Simulation summary

According to r²SCAN, Ni3Pt4Zn [I4/mmm] has a plasma frequency of 5.18 eV, an rms band velocity at the Fermi level of 4.32 ×10⁵ m/s, a ρ0λ product of 9.80 ×10⁻¹⁶ Ω m², a min. plasma freq. of 4.64 eV, a maximum plasma frequency of 5.43 eV and a ρ0λ along the best axis of 8.83 ×10⁻¹⁶ Ω m².